DFT results

Compound  Symmetry  System  Functional  Remark  Result
Si  Fd-3m  Fe on Si's site at the Frank partial of interstitial type, Burgers vector 1/3⟨111⟩, line along ⟨110⟩, fault plane (111), core structure: 5/7 ring, with every atom fourfold, one defect per 15.4 Å of line  HSE06 on r2SCAN geometries  not checked against measurements  ground-state charge of the core-segregated defect with EF at the middle of the band gap 0.00 e; most stable charge state in the bulk with the Fermi level at mid-gap -1 e; Fermi level above the bulk VBM at which the defect in the bulk changes between charge states +1 and 0 0.11 eV; Fermi level above the bulk VBM at which the defect in the bulk changes between charge states 0 and -1 0.40 eV
single Rh impurity in OSG (SiCOH) with a CH3/Si ratio of 1  -  EF = Eg/2 above the VBM  r2SCAN+rVV10 on r2SCAN geometries  not checked against measurements; the glass is a bond-switching model  minimum-energy charge state q 0.00 e
SiC  P63mc  Si vacancy at the C core of the basal 90° Shockley partial, 4H polytype, Burgers vector 1/3⟨1-100⟩, line along ⟨11-20⟩, glide plane (0001), core structure: glide set, with the double-period reconstruction, one defect per 12.3 Å of line  HSE06 on r2SCAN geometries  not checked against measurements; a neighbour fills the vacancy at the core or in the bulk  ground-state charge of the core-segregated defect with EF at the middle of the band gap 0.00 e; most stable charge state in the bulk with the Fermi level at mid-gap 1 e; (+2/+1) transition level above the bulk valence band maximum for the defect at the dislocation core 1.27 eV; (+1/0) transition level above the bulk valence band maximum for the defect at the dislocation core 1.49 eV; (0/-1) transition level above the bulk valence band maximum for the defect at the dislocation core 1.98 eV; (-1/-2) transition level above the bulk valence band maximum for the defect at the dislocation core 2.47 eV
interstitially incorporated Ge in amorphous Al2O3  -  EF = Eg/2 above the VBM  DD-PBE0 on r2SCAN geometries  not checked against measurements; a learned potential made the glass  minimum-energy charge state q 2 e
cubic gallium arsenide (GaAs)  F-43m  hydrogen interstitial at the As-core 90-degree Shockley partial, Burgers vector 1/6⟨112⟩, line along ⟨110⟩, glide plane (111), core structure: glide set, with the double-period reconstruction, one defect per 16.0 Å of line  HSE06 on r2SCAN geometries  not checked against measurements  ground-state charge of the core-segregated defect with EF at the middle of the band gap -1 e; most stable charge state in the bulk with the Fermi level at mid-gap 1 e; Fermi level above the bulk VBM at which the defect in the bulk changes between charge states +1 and -1 0.91 eV
interstitially incorporated Al in amorphous HfO2  -  EF = Eg/2 above the VBM  r2SCAN+rVV10 on r2SCAN geometries  not checked against measurements; a learned potential made the glass  minimum-energy charge state q 3 e
added copper atom in amorphous SiOₓ at x = 1.75  -  EF = Eg/2 above the VBM  r2SCAN  not checked against measurements; the glass is a bond-switching model  minimum-energy charge state q 1 e
interstitially incorporated Mo in amorphous Si4O5N2  -  EF = Eg/2 above the VBM  r2SCAN  not checked against measurements; a learned potential made the glass; no lower charge was tried  minimum-energy charge state q 0.00 e
interstitial Mg in OH-containing a-SiO2 at one OH group per six Si  -  EF = Eg/2 above the VBM  DD-PBE0 on r2SCAN geometries  not checked against measurements; the glass is a bond-switching model  minimum-energy charge state q 2 e
an extra Mg atom in hydrogenated amorphous silicon carbide (SiC:H) with 42% H  -  Fermi level at mid-gap  DD-PBE0 on r2SCAN geometries  not checked against measurements; the glass is a bond-switching model; no lower charge was tried  minimum-energy charge state q 0.00 e
hexagonal gallium nitride (GaN)  P6_3mc  Ga-site Fe at a c-type TSD, b = [0001], u = [0001], lowest-energy core of those found, linear defect density 1/(10.4 Å)  HSE06 on r2SCAN geometries  not checked against measurements  ground-state charge of the core-segregated defect with EF at the middle of the band gap 1 e; most stable charge state in the bulk with the Fermi level at mid-gap 0.00 e; (+1/0) transition level above the bulk valence band maximum for the defect at the dislocation core 1.93 eV; (0/-1) transition level above the bulk valence band maximum for the defect at the dislocation core 2.17 eV; Fermi level above the bulk VBM at which the defect in the bulk changes between charge states 0 and -1 2.73 eV
interstitially incorporated Ca in amorphous Ta2O5  -  EF = Eg/2 above the VBM  HSE06 on r2SCAN geometries  not checked against measurements; a learned potential made the glass  minimum-energy charge state q 2 e
interstitially incorporated Ba in amorphous InGaZnO4  -  EF = Eg/2 above the VBM  DD-PBE0 on r2SCAN geometries  not checked against measurements; a learned potential made the glass  minimum-energy charge state q 2 e
an extra Pb atom in fluorosilicate glass (SiOF) with 7% F  -  Fermi level at mid-gap  r2SCAN+rVV10 on r2SCAN geometries  not checked against measurements; the glass is a bond-switching model  minimum-energy charge state q 1 e
Bi dissolved interstitially in a-SiCN:H with 39% H  -  EF = Eg/2 above the VBM  r2SCAN  not checked against measurements; the glass is a bond-switching model  minimum-energy charge state q 0.00 e
yttrium interstitial in methylated silica glass (SiCOH) with two methyls per three silicon atoms  -  EF = Eg/2 above the VBM  DD-PBE0 on r2SCAN geometries  not checked against measurements; the glass is a bond-switching model; a higher charge may be more stable  minimum-energy charge state q 1 e
Na dissolved interstitially in a-SiCN:H with 39% H  -  EF = Eg/2 above the VBM  r2SCAN+rVV10 on r2SCAN geometries  not checked against measurements; the glass is a bond-switching model  minimum-energy charge state q 1 e
interstitial Cu in OH-containing a-SiO2 at one OH group per six Si  -  EF = Eg/2 above the VBM  PBEsol on r2SCAN geometries  not checked against measurements; the glass is a bond-switching model  minimum-energy charge state q 1 e
extra ruthenium atom in porous organosilicate glass (SiCOH) with a 2:3 methyl-to-Si ratio  -  EF = Eg/2 above the VBM  HSE06 on r2SCAN geometries  not checked against measurements; the glass is a bond-switching model  minimum-energy charge state q 0.00 e
Cu interstitial in hydrogenated amorphous silicon (a-Si:H, 10 at.% H)  -  EF = Eg/2 above the VBM  PBEsol on r2SCAN geometries  not checked against measurements; a learned potential made the glass  minimum-energy charge state q 1 e
interstitially incorporated Ga in amorphous In2O3  -  EF = Eg/2 above the VBM  r2SCAN+rVV10 on r2SCAN geometries  not checked against measurements; a learned potential made the glass  minimum-energy charge state q 3 e
amorphous silicon oxycarbide with 9% C and without H, containing one interstitial Mo atom  -  EF = Eg/2 above the VBM  r2SCAN+rVV10 on r2SCAN geometries  not checked against measurements; the glass is a bond-switching model; no lower charge was tried  minimum-energy charge state q 0.00 e
interstitially incorporated Ru in amorphous In2O3  -  EF = Eg/2 above the VBM  DD-PBE0 on r2SCAN geometries  not checked against measurements; a learned potential made the glass; charge or spin leaves the guest in some cells; an electronic state is unsure  minimum-energy charge state q 4 e
interstitial Li atom in densified a-SiO2  -  EF = Eg/2 above the VBM  DD-PBE0 on r2SCAN geometries  not checked against measurements; the glass is a bond-switching model  minimum-energy charge state q 1 e